Calculated properties

Task: estimate the optB88-vdW result for ZrHf2Si3N8 (P1) (+1% biaxial strain in the (010) plane).
Answer: hole mass (harmonic mean over directions) 1.364 m_e

Task: estimate the PBE result for a two-dimensional (2D) nanosheet of VWS4.
Answer: work function 5.92 eV